First-principles data

Formula  Symmetry  System  Method  Result
Sc<sub>2</sub>Co<sub>3</sub>Au<sub>4</sub>  No. 69  -  PBEsol  N(E) within ~0.4 eV of E<sub>F</sub> 0.764 states/eV per atom; spin polarization P close to the Fermi level -39.43 %; maximum local spin moment 1.494 μ_B
Ca<sub>3</sub>Ir<sub>2</sub>B  No. 15  neutral Ca monovacancy (VCa) (3-fold site), 24 atoms per supercell  r2SCAN+SOC  N(E) within ~0.4 eV of E<sub>F</sub> 0.401 states/eV per atom
YZr<sub>3</sub>Al<sub>8</sub>  No. 156  -  TM  N(E) within ~0.4 eV of E<sub>F</sub> 0.416 states/eV per atom
ZrS  No. 129  -  r2SCAN  N(E) within ~0.4 eV of E<sub>F</sub> 0.575 states/eV per atom
TiSi<sub>2</sub>  No. 15  Ta substituting for Ti (TaTi), substitution level 1/10  r2SCAN+SOC  N(E) within ~0.4 eV of E<sub>F</sub> 0.284 states/eV per atom
L12-ordered Au<sub>3</sub>Cu  -  Co substituting for Au (CoAu), substitution level 1/24  HSEsol  N(E) within ~0.4 eV of E<sub>F</sub> 0.239 states/eV per atom; spin polarization P close to the Fermi level 0.21 %; net spin magnetic moment per cell 2.101 μ_B; maximum local spin moment 2.109 μ_B
Au<sub>2</sub>In<sub>3</sub>Sb  No. 115  Pb substituting for In (PbIn) (site 3 of 3), with 16.7% lead  M06-SX  N(E) within ~0.4 eV of E<sub>F</sub> 0.289 states/eV per atom
Cu3Au-type Pt<sub>3</sub>In  -  Nb substituting for In (NbIn), substitution level 1/8  PBEsol  N(E) within ~0.4 eV of E<sub>F</sub> 0.601 states/eV per atom